r²SCAN+rVV10 gives an O atom (in O4Ru; bonded to Ru, and to 2 Ga of the surface) of reacted RuO4 (split into O3Ru (on Ga and N) and O (on Ga)) on GaN(10-10) (clean surface) (areal coverage of 1.01 per square nanometer) (remark: other products may be lower) a bond length O-Ru of 2.14 Å, a shortest bond length O-Ga (to the surface) of 1.94 Å, a longest bond length O-Ga (to the surface) of 2.02 Å and a height above the adsorbate-free surface's top heavy atom of 1.4 Å.